Simulation summary

- monoclinic KNaGe₂Br₆ (C2/c): r2SCAN+rVV10 electric field gradient (EFG) Vzz at potassium nuclei -0.26 ×10²¹ V/m², EFG asymmetry parameter η at the K site 0.41, unsigned quadrupole coupling constant (QCC) of K 0.374 MHz, highest NQR transition frequency for K 0.192 MHz, electric field gradient (EFG) Vzz at sodium nuclei 0.76 ×10²¹ V/m², EFG asymmetry parameter η at the Na site 0.60
- Cr2N (I41/amd): r2SCAN meta-GGA electric field gradient (EFG) Vzz at chromium nuclei -5.44 ×10²¹ V/m², EFG asymmetry parameter η at the Cr site 0.04, unsigned quadrupole coupling constant (QCC) of Cr 19.7 MHz, highest NQR transition frequency for Cr 9.87 MHz, electric field gradient (EFG) Vzz at nitrogen nuclei 1.02 ×10²¹ V/m², EFG asymmetry parameter η at the N site 0.00
- rhombohedral Ta₂RhC (R-3m): r2SCAN meta-GGA electric field gradient (EFG) Vzz at tantalum nuclei 2.22 ×10²¹ V/m², EFG asymmetry parameter η at the Ta site 0.00, unsigned quadrupole coupling constant (QCC) of Ta 170 MHz, highest NQR transition frequency for Ta 36.4 MHz, electric field gradient (EFG) Vzz at rhodium nuclei -0.93 ×10²¹ V/m², EFG asymmetry parameter η at the Rh site 0.00
- orthorhombic PbBiFeTiO₆ (Imm2): r2SCAN+U electric field gradient (EFG) Vzz at lead nuclei 6.63 ×10²¹ V/m², EFG asymmetry parameter η at the Pb site 0.22, electric field gradient (EFG) Vzz at bismuth nuclei -28.7 ×10²¹ V/m², EFG asymmetry parameter η at the Bi site 0.13, unsigned quadrupole coupling constant (QCC) of Bi 293 MHz, highest NQR transition frequency for Bi 48.7 MHz
- orthorhombic K₃B₅O₈(OH)₂ (Fdd2): r2SCAN meta-GGA electric field gradient (EFG) Vzz at hydrogen nuclei 1.09 ×10²¹ V/m², EFG asymmetry parameter η at the H site 0.16, unsigned quadrupole coupling constant (QCC) of H 0.076 MHz, highest NQR transition frequency for H 0.060 MHz
- Zr2Ni4GaSb (P-3m1): r2SCAN meta-GGA electric field gradient (EFG) Vzz at zirconium nuclei -3.89 ×10²¹ V/m², EFG asymmetry parameter η at the Zr site 0.00, unsigned quadrupole coupling constant (QCC) of Zr 16.5 MHz, highest NQR transition frequency for Zr 4.96 MHz, electric field gradient (EFG) Vzz at gallium nuclei 12.3 ×10²¹ V/m², EFG asymmetry parameter η at the Ga site 0.00
- Ca2ScGaTe5 (Cmc21): r2SCAN+rVV10 electric field gradient (EFG) Vzz at scandium nuclei -0.56 ×10²¹ V/m², EFG asymmetry parameter η at the Sc site 0.67, unsigned quadrupole coupling constant (QCC) of Sc 2.96 MHz, highest NQR transition frequency for Sc 0.603 MHz, electric field gradient (EFG) Vzz at gallium nuclei -3.91 ×10²¹ V/m², EFG asymmetry parameter η at the Ga site 0.78
- orthorhombic Mg₈Rh₂Ag (Cmmm): r2SCAN meta-GGA electric field gradient (EFG) Vzz at rhodium nuclei -2.15 ×10²¹ V/m², EFG asymmetry parameter η at the Rh site 0.09, electric field gradient (EFG) Vzz at silver nuclei -3.79 ×10²¹ V/m², EFG asymmetry parameter η at the Ag site 0.91